DFT results

At the DFT (PBEsol) level, Mo3Al4 (I4/mmm) shows a DOS within ~0.2 eV of EF of 0.701 states/eV per atom. According to r²SCAN+rVV10, alpha-CW2 (P-3m1) has a DOS within ~0.2 eV of EF of 0.449 states/eV per atom and an average electron speed at the Fermi level of 7.174 10⁵ m/s. At the DFT (PBEsol) level, Pd2CuGa (P4/mmm) ((001)-plane biaxial strain: -0.8%) shows a DOS within ~0.2 eV of EF of 0.185 states/eV per atom, an average electron speed at the Fermi level of 6.042 10⁵ m/s, a strain energy Es of 1.089 meV atom⁻¹ and an average in-plane stress (tensile positive) of -1.476 GPa. According to MVS, ScRhPtSn (I-4m2) (+4.5% biaxial strain in the (110) plane) has a DOS within ~0.2 eV of EF of 0.476 states/eV per atom and an average electron speed at the Fermi level of 2.671 10⁵ m/s. According to DFT (r2SCAN), delta′-NbN (P63/mmc) (-1.5% uniaxial strain along [11-20]) has a DOS within ~0.2 eV of EF of 0.173 states/eV per atom, an average electron speed at the Fermi level of 4.546 10⁵ m/s, a strain energy Es of 3.908 meV atom⁻¹ and a uniaxial stress (tension positive) of -7.991 GPa. At the HISS level, TaPt2Al5 (I4/mmm) (with the lattice vectors of TaNi2Al5) shows a DOS within ~0.2 eV of EF of 0.292 states/eV per atom. According to r²SCAN+D3(BJ)-ATM, CrB-type molybdenum monoboride (remark: doubtful: the k-mesh, or the interpolation on it, may be too coarse) has a DOS within ~0.2 eV of EF of 0.425 states/eV per atom and an average electron speed at the Fermi level of 6.000 10⁵ m/s. According to WC, Co2InAg3Au4 (Amm2) (remark: not the ground state) has a DOS within ~0.2 eV of EF of 0.918 states/eV per atom, a spin polarization P close to the Fermi level of -65.22 % and a highest spin moment of any atom of 1.824 Bohr magnetons. According to vdW-DF-cx, B2 PdIn has a DOS within ~0.2 eV of EF of 0.361 states/eV per atom and an average electron speed at the Fermi level of 9.730 10⁵ m/s. According to DFT (r2SCAN), HfTa2NiSi4 (Pmm2) (at 3 GPa) has a DOS within ~0.2 eV of EF of 0.324 states/eV per atom. At the LDA (VWN) level, HoFe3Zn2 (P6/mmm) shows a DOS within ~0.2 eV of EF of 3.044 states/eV per atom, a spin polarization P close to the Fermi level of -80.80 % and a highest spin moment of any atom of 3.519 Bohr magnetons. At the r²SCAN-L level, InBiS2 (C2/m) (at 3 GPa) shows a DOS within ~0.2 eV of EF of 0.131 states/eV per atom.